DFT results

According to harmonic transition-state theory on optB88-vdW//rev-vdW-DF2, the reaction O2* → 2 O* on Rh(111) precovered with 1.3 hfac per nm² (1.57 nm² cell, hfac: hexafluoroacetylacetonate) (remark: the same calculation in rev-vdW-DF2 missed its lab check on clean surfaces' barriers; any barrier to entering the layer is left out) has a log10 of the reactive sticking probability at 300 °C, assuming no blocking by the layer of 0.0.
According to harmonic transition-state theory on r²SCAN+rVV10//rev-vdW-DF2, the reaction (CH3)2NNH2* → N(CH3)2* + NH2* on Mo(110) precovered with 1.7 C6H6 per nm² (1.75 nm² cell) (remark: the same calculation in rev-vdW-DF2 missed its lab check on clean surfaces' barriers; any barrier to entering the layer is left out; may be too fast, as any rise to the separated fragments isn't counted) has a log10 of the reactive sticking probability at 300 °C, assuming no blocking by the layer of 0.0.
According to harmonic transition-state theory on RPBE//rev-vdW-DF2, the reaction chd* → cyclo[CH2CHCHCHCHCH]* + H* on Ru(0001) precovered with 1.3 dmbd per nm² (1.59 nm² cell, chd: 1,3-cyclohexadiene, dmbd: 2,3-dimethylbutadiene) (remark: any barrier to entering the layer is left out; may be too fast, as any rise to the separated fragments isn't counted) has a log10 of the reactive sticking probability at 300 °C, assuming no blocking by the layer of -2.5.
At the harmonic transition-state theory on r²SCAN+rVV10//rev-vdW-DF2 level, the conversion of surface-bound HCOOH to surface-bound CHOH and one O adatom on Ir(111) with acac preadsorbed at an areal density of 1.9 nm⁻² (1.61 nm² cell, acac: acetylacetonate) (remark: the same calculation in rev-vdW-DF2 missed its lab check on clean surfaces' barriers; any barrier to entering the layer is left out) shows a log10 of the reactive sticking probability at 300 °C, assuming no blocking by the layer of -5.2.
According to harmonic transition-state theory on optB88-vdW//rev-vdW-DF2, SiH2I2* dissociation to SiHI2* + H* on the (10-12) face of Si-terminated TaSi2 carrying 3.9 N(CH3)2 per nm² (1.53 nm² cell) (remark: the same calculation in rev-vdW-DF2 missed its lab check on clean surfaces' barriers; the layer rearranges into a higher form than its reference, and a lower one may exist; the barrier may be far too high, as the top wasn't joined to the reactant; any barrier to entering the layer is left out; no saddle, as the path falls straight to the products) has a log10 of the reactive sticking probability at 300 °C, assuming no blocking by the layer of -6.5.